Calculated properties

Calculations on a 2D slab of MgCl2 with PET-MAD-S 1.6 (machine-learned potential) yield an energy of formation of -2.2 eV/atom.
Calculations on monoclinic Zn4ZrSrSb4 [P2/m, No. 10] with PET-OMat-S (machine-learned potential) yield an energy of formation of -0.3 eV/atom.
Calculations on orthorhombic TiNiGePb [Pmn2_1, No. 31] with MS2 (remark: doubtful: it includes the strain energy of another functional's geometry) yield an energy of formation of -0.2 eV/atom.
With WC, we obtain for antifluorite ReK2Cl6 [Fm-3m, No. 225] (remark: doubtful: it includes the strain energy of another functional's geometry) an energy of formation of -1.3 eV/atom. Experimentally, it has a formation enthalpy of -1333 kJ/mol.
Calculations on rhombohedral ordered K0.5Li0.5BiO3 [R3m, No. 160] with LAK (remark: doubtful: it includes the strain energy of another functional's geometry) yield an energy of formation of -1.0 eV/atom.
With r²SCAN, we obtain for tetragonal PbTiBa2O6 [P4/mmm, No. 123] an energy of formation of -2.6 eV/atom.
With r²SCAN, we obtain for monoclinic AgNb3 [P2/m, No. 10] an energy of formation of 0.2 eV/atom.
With PBEsol, we obtain for cubic AlInPt [F-43m, No. 216] an energy of formation of -0.6 eV/atom.